First-principles data

Formula; Symmetry; Theory; Phonon-limited electrical resistivity at 300 K [μΩ cm]
AlBe16Pd4Li3; R3m; phonons alone in r²SCAN, at 300 K; 17.77